First-principles data

With mBJ, we obtain for FrCsKNbO4 (I-4) (remark: doubtful) a hole mass (harmonic mean over directions) of 4.156 m_e.
With r2SCAN meta-GGA, we obtain for an yttrium-for-calcium substitution (Y_Ca) in tetragonal Ir3RuCa2Si4 (P-4m2, no. 115) (on 1 of 8 sublattice sites) a density of states within about 0.4 eV of the Fermi level of 0.434 states/eV per atom.
Calculations on a neutral Mo vacancy (next to 8 Mo) in Ta3Mo5 (Im-3m) (32-atom cell, Mo-rich) with r2SCAN meta-GGA yield a formation energy of 4.71 eV.
With r2SCAN meta-GGA, we obtain for Cr substituting for Mo (site 4 of 5) in TiNbMo5 (Fmm2) (10% Cr) a density of states within about 0.4 eV of the Fermi level of 0.791 states/eV per atom.
Calculations on the (11-20) surface of Au (Fm-3m) (10.3 Å film) with HSE06 hybrid DFT yield a computed band gap of 0.00 eV. Measurements on bulk Au (Fm-3m) find a band gap of 0 eV (a metal, no gap).
Calculations on the (001) surface of orthorhombic MgCa2O3 (Immm, no. 71) (film thickness 9.8 Å) with HSE06 hybrid DFT yield a computed smallest direct gap of 3.101 eV.
Calculations on a sulfur-for-nitrogen substitution (S_N) (next to 3 Hf and 3 Zr) in monoclinic ZrHf3C3N (Cm, no. 8) (on 1 of 6 sublattice sites) with SevenNet-0 (machine-learned potential) yield a substitution energy of 1.19 eV.
Calculations on the (100) surface of Sr6MgAg (I4/mmm) (8.6 Å film) with r2SCAN meta-GGA yield a computed band gap of 0.00 eV.
With r2SCAN+SOC, we obtain for Sb substituting for Nb in a sheet of NbSn3S8 (1 in 4) (remark: doubtful: it includes the strain energy of another functional's geometry) a substitution energy of 2.20 eV.
With PBEsol+DMFT, we obtain for the (100) surface of tetragonal RhIr2Cr (I-4m2, no. 119) (film thickness 5.6 Å) a largest lasting moment of a d shell in the paramagnet of 3.985 μB and a largest instantaneous moment of a d shell of 4.140 μB.
Calculations on Ag2HgSiSeTe3 (Cm) with HSE06 hybrid DFT yield a volume of 30.3 Å³ per atom.
With DFT (PBEsol), we obtain for the (11-20) surface of hexagonal TaLiO2 (P63/mmc, no. 194) (film thickness 5.8 Å) a work function of 3.13 eV.
Calculations on the (10-11) surface of AlB2-type YSi2 (film thickness 13.1 Å) with HSE06 hybrid DFT (remark: doubtful: it includes the strain energy of another functional's geometry) yield a surface energy of 0.60 J/m².
With optB88-vdW, we obtain for a cadmium-for-zinc substitution (Cd_Zn) in rhombohedral InZnIrBa (R3m, no. 160) (on 1 of 8 sublattice sites) (remark: doubtful: it includes the strain energy of another functional's geometry) a substitution energy of 0.54 eV.
With DFT (PBEsol), we obtain for monoclinic InAgSeSO8 (Cm, no. 8) an elastic Debye temperature of 260.8 K.
With MEAM (force field), we obtain for the (110) surface of tetragonal Pt3Co2 (I4/mmm, no. 139) (film thickness 5.7 Å) a surface energy of 2.34 J/m².